First-principles data

According to HSE06, mercury manganese aluminum selenide (HgMnAl4Se8) in F-43m (remark: not the ground state) has a net magnetization of 0.4 μB/atom.
At the LAK level, Pb2NiWO6 in Fm-3m shows a net magnetization of 0.2 μB/atom.